Simulation summary

intermetallic CoNi in Pmmn, No. 59
functional: r2SCAN meta-GGA
second-order elastic constant C11: 373 GPa
second-order elastic constant C12: 135 GPa
second-order elastic constant C13: 164 GPa
second-order elastic constant C22: 431 GPa
second-order elastic constant C23: 134 GPa
second-order elastic constant C33: 360 GPa

Fe21O23 in P1
functional: r2SCAN+U
first-neighbor distance r(Fe–O): 1.98 Å